| Formula | Space group | System | Method | Remark | Result |
|---|---|---|---|---|---|
| Eu2CoSi2O7 | P-421m | - | PBE+U | - | net moment 0.9 μB per atom |
| Hf2TiCN2 | Pm | - | PBEsol | - | volume 11 Å³ per atom |
| cubic perovskite cesium lead bromide | - | +3% biaxial strain in the (111) plane | PBEsol | without LO-TO splitting | top optical phonon 94 cm⁻¹ |
| Ba2SnTiO6 | P4/mmm | -3% biaxial strain in the (001) plane, other dimensions held | TPSS | - | computed band gap 2.0 eV |
| MgSnO2 | P21/m | +1% uniaxial strain along [010] | revPBE+D3(BJ) | - | hole mass (harmonic mean over directions) 1.129 m_e; energy relative to the unstrained cell 0.210 meV/atom; uniaxial stress, positive in tension 0.538 GPa |
| Cu3Au-type PdCu3 | - | - | r2SCAN | doubtful | mean Fermi velocity 7.299 10⁵ m/s |
| InGa2Al2Sb5 | R3m | -2% biaxial strain in the (0001) plane | PBE | - | strain normal to the (0001) plane 1.007 % |
| Be3CdO4 | I-42m | on the lattice of Be3ZnO4 | PBE | - | bulk modulus 242 GPa |